DFT results

Q: What does DFT-PBEsol give for anatase TiO2?
A: The ΔE (vs. P42/nmc phase) is -115.8 meV per atom.

Task: estimate the DFT-PBEsol result for monoclinic HfO2 in P2_1/c.
Answer: ΔE (vs. P42/nmc phase) -46.45 meV per atom

Task: estimate the DFT (LDA) result for α-NaBH4 in F-43m (remark: doubtful: it includes the strain energy of another functional's geometry).
Answer: ΔE (vs. P42/nmc phase) 10.17 meV per atom

Task: estimate the DFT-PBEsol result for ZrS2 in Pa-3.
Answer: ΔE (vs. P42/nmc phase) 74.47 meV per atom

Task: estimate the PET-OMat-S (machine-learned potential) result for HfS2 in Pca2_1.
Answer: ΔE (vs. P42/nmc phase) -120.2 meV per atom

Task: estimate the DFT (LDA) result for ZrSe2 in P2_1/c (remark: doubtful: it includes the strain energy of another functional's geometry).
Answer: ΔE (vs. P42/nmc phase) -185.3 meV per atom

Task: estimate the PET-OMAD-S (machine-learned potential) result for CdI2-type GeS2 (remark: doubtful: it includes the strain energy of another functional's geometry).
Answer: ΔE (vs. P42/nmc phase) 14.12 meV per atom

Task: estimate the DFT-PBEsol result for rutile-type ZrO2.
Answer: ΔE (vs. P42/nmc phase) 50.40 meV per atom